| Crystal | Method | Remark | Adatom adsorption energy, E_ads = E(slab+atom) − E(slab) − E(atom) [eV] |
|---|---|---|---|
| a single Ta adatom on bare NiAl(110) | RPBE | the same calculation in r2SCAN+rVV10 missed its lab check on metal adatoms | -4.536 |
| single Ga adatom, θ-TaN(0001) with full NH coverage in place of the next N | RPBE | the same calculation in r2SCAN+rVV10 missed its lab check on metal adatoms; an idealized termination | -1.667 |
| titanium adatom on palladium (100) | GGA-PBEsol | the same calculation in r2SCAN+rVV10 missed its lab check on metal adatoms; the adatom is metastable, as it's lower once it enters or rearranges the surface | -7.672 |
| individual tantalum atom adsorbed on the (0001) surface of titanium under an equibiaxial compressive strain of 1.5% | GGA-PBEsol | the same calculation in r2SCAN+rVV10 missed its lab check on metal adatoms; the program warned about an electronic state; functionals disagree on its spin | -6.972 |
| lone Cu adatom on the Sn-alloyed Al(111) surface, with Sn in 25% of top-layer sites | GGA-PBEsol | the same calculation in r2SCAN+rVV10 missed its lab check on metal adatoms; the adatom is metastable, as it's lower once it enters or rearranges the surface; the added element's arrangement is assumed | -3.348 |
| a single W adatom on Ag(111) under 3% of biaxial tension | RPBE | the same calculation in r2SCAN+rVV10 missed its lab check on metal adatoms | -1.915 |
| rhodium adatom on platinum (111) | GGA-PBEsol | the same calculation in r2SCAN+rVV10 missed its lab check on metal adatoms | -4.803 |
| a single Ru adatom on Ir(111) with a quarter monolayer of Cl | RPBE | the same calculation in r2SCAN+rVV10 missed its lab check on metal adatoms; a lower site may have been missed; the adatom is metastable, as it's lower once it enters or rearranges the surface; the added element's arrangement is assumed | -5.462 |